Ba2TiPbO6 (P4/mmm) by DFT-HSE06 → calculated band gap 1.12 eV